Calculated properties

1. MgZnO2 in P4/mmm, +0.5% uniaxial strain along [110]: r2SCANh calculated energy gap 3.22 eV; vs experiment: Mg0.5Zn0.5O (alloy): band gap = 4.5 eV (film, metastable solid solution)
2. Al5GaN5P in P3m1, (0001) in-plane biaxial strain of +3%: hybrid DFT (HSE06) density of states within about 0.4 eV of the Fermi energy 0.016 states/eV per atom